First-principles data

Compound, Symmetry, Method, Result
LaY2Ag6 intermetallic, P6/mmm, r²SCAN, Ag 4d electron count per atom (filled states) 9.8; occupied Ag 4d band center relative to the Fermi level -5.06 eV
Rb4CrNp3S8 (rubidium chromium neptunium sulfide), R-3m, r2SCAN+rVV10, Rb 4p electron count per atom (filled states) 6.0; occupied Rb 4p band center relative to the Fermi level -12.14 eV; Cr 3d electron count per atom (filled states) 4.6; occupied Cr 3d band center relative to the Fermi level -2.92 eV; Np 6d electron count per atom (filled states) 2.0; Np 5f electron count per atom (filled states) 4.1